Computed values

Cl added to a regular As-As bond near the interface of Al2O3 on the As-terminated (001) face of In0.5Ga0.5As, 1.2 Å into the In0.5Ga0.5As from interface 1, the upper As-terminated (001) face of In0.5Ga0.5As against Al2O3
functional: HISS
remark: one site in one model; one charge is only metastable; includes a wider rearrangement of the stack; the same calculation in HSE06 missed its lab check
Fermi level position above the In0.5Ga0.5As VBM where the stable charge state changes between +2 and +1: -0.10 eV

Ga on the As sublattice near the interface of an In0.5Ga0.5As film pseudomorphic to InP(001), 9.6 Å into the In0.5Ga0.5As from interface 2, at a site bonded to 2 Ga + 2 In
functional: TASK
remark: one site in one model; the same calculation in HSE06 missed its lab check
Fermi level position above the In0.5Ga0.5As VBM where the stable charge state changes between 0 and -1: 0.35 eV
Fermi level position above the In0.5Ga0.5As VBM where the stable charge state changes between -1 and -2: 0.75 eV